Simulation summary

interstitial H near the interface of SiO2 on Si(001) (model 3), 5.6 Å into the amorphous SiO2 from interface 1, bonded to 1 O at charge +1, bonded to 1 Si at charge -1
functional: r2SCAN
remark: one site in one model; one charge is only metastable; a lower state of another sort isn't counted; the same calculation in HSE06 missed its lab check
+1/0 CTL with respect to the VBM of Si: 1.24 eV